Calculated properties

Within r2SCAN, Sc₂PdAl in P4/mmm, no. 123 is found to have a shear modulus of 45 GPa and a Young's modulus of 117 GPa. Ca₂NiGe₂ in C2/m, no. 12 was studied in r2SCAN+rVV10, where its shear modulus equals 40 GPa and its Young's modulus equals 100 GPa. LaAu₃Sn₂ in Immm, no. 71 was studied in r2SCAN, where its shear modulus equals 23 GPa and its Young's modulus equals 62 GPa. Within r2SCAN, Cu₃Ag in P4/nmm, no. 129 is found to have a shear modulus of 33 GPa and a Young's modulus of 91 GPa. AsN₉ in P2₁/c, no. 14 was studied in r2SCAN+rVV10, where its shear modulus equals 9 GPa and its Young's modulus equals 23 GPa. Within PBEsol, NdZr₁₅O₃₂ in P1, no. 1 is found to have a shear modulus of 86 GPa and a Young's modulus of 223 GPa. YScS₂ in R3̄m, no. 166 was studied in r2SCAN, where its shear modulus equals 51 GPa and its Young's modulus equals 132 GPa. Mn₁₆O₃TeF₂₄ in I222, no. 23 was studied in r2SCAN+U, where its shear modulus equals 21 GPa and its Young's modulus equals 57 GPa. Within r2SCAN+rVV10, two-layer pseudowollastonite (CaSiO₃) is found to have a shear modulus of 53 GPa and a Young's modulus of 133 GPa. Na2CdTe2 in Ibam was studied in r2SCAN+rVV10, where its shear modulus equals 9 GPa and its Young's modulus equals 24 GPa. Within r2SCAN, Ba₃Ca₃Mo₂N₈ in P2₁2₁2₁, no. 19 is found to have a shear modulus of 32 GPa and a Young's modulus of 83 GPa. Co₄Ga₃Sn in R3̄m, no. 166 was studied in r2SCAN, where its shear modulus equals 74 GPa and its Young's modulus equals 193 GPa. Within r2SCAN+rVV10, BiTaO₄ in P1̄, no. 2 is found to have a shear modulus of 62 GPa and a Young's modulus of 158 GPa. Within r2SCAN, Zr₃C₂ in R3̄m, no. 166 is found to have a shear modulus of 68 GPa and a Young's modulus of 177 GPa. Within r2SCAN+rVV10, Cu₂SiS₃ in Imm2, no. 44 is found to have a shear modulus of 38 GPa and a Young's modulus of 100 GPa. Heusler Pd₂ZrIn was studied in r2SCAN, where its shear modulus equals 35.6 GPa and its Young's modulus equals 99.2 GPa.